With PBEsol, we obtain for PbSnS2 [P4/mmm] (+1.5% shear, axes [110] and [001]) an average nearest-neighbor distance ⟨dNN⟩ of 2.913 angstrom, a distance from lead to the closest atom in its first coordination shell of 2.913 angstrom and a longest Pb bond length in the first coordination shell of 2.914 angstrom.
Calculations on Mo3NbTi2 [Cmmm] (under biaxial strain of +2.4% in the (001) plane, other dimensions fixed) with PBEsol yield an average nearest-neighbor distance ⟨dNN⟩ of 2.693 angstrom, a distance from titanium to the closest atom in its first coordination shell of 2.666 angstrom and a longest Ti bond length in the first coordination shell of 3.244 angstrom.
With PBEsol, we obtain for Al2AgCo [P4/mmm] (under biaxial strain of -3% in the (001) plane, other dimensions fixed) an average nearest-neighbor distance ⟨dNN⟩ of 2.495 angstrom, a distance from cobalt to the closest atom in its first coordination shell of 2.406 angstrom and a longest Co bond length in the first coordination shell of 2.406 angstrom.
With PBEsol, we obtain for NiCo2Fe [P4/mmm] (under biaxial strain of +1% in the (100) plane, other dimensions fixed) an average nearest-neighbor distance ⟨dNN⟩ of 2.468 angstrom, a distance from cobalt to the closest atom in its first coordination shell of 2.468 angstrom and a longest Co bond length in the first coordination shell of 2.491 angstrom.
Calculations on Ti3ZrSi4 [Pm] (under biaxial strain of -3% in the (001) plane, other dimensions fixed) with PBE yield an average nearest-neighbor distance ⟨dNN⟩ of 2.460 angstrom, a distance from silicon to the closest atom in its first coordination shell of 2.357 angstrom and a longest Si bond length in the first coordination shell of 2.836 angstrom.
With PBE, we obtain for ScGeSbTe4 [I-4m2] (under biaxial strain of +1.5% in the (001) plane, other dimensions fixed) an average nearest-neighbor distance ⟨dNN⟩ of 2.980 angstrom, a distance from scandium to the closest atom in its first coordination shell of 2.899 angstrom and a longest Sc bond length in the first coordination shell of 3.062 angstrom.
Calculations on FeRu [Cm] (under biaxial strain of +1% in the (001) plane, other dimensions fixed) with PBEsol (remark: doubtful) yield an average nearest-neighbor distance ⟨dNN⟩ of 2.509 angstrom, a distance from iron to the closest atom in its first coordination shell of 2.490 angstrom and a longest Fe bond length in the first coordination shell of 2.638 angstrom.
Calculations on wurtzite InN [P63mc] (ε = -1.5% along [0001], all other strain components zero) with PBEsol yield an average nearest-neighbor distance ⟨dNN⟩ of 2.144 angstrom, a distance from nitrogen to the closest atom in its first coordination shell of 2.144 angstrom and a longest N bond length in the first coordination shell of 2.149 angstrom.